Computed values

CoP₃ (cobalt triphosphide) (Im3̄, #204) by BLYP → second-order elastic constant C33 274 GPa, second-order elastic constant C44 104 GPa, second-order elastic constant C66 104 GPa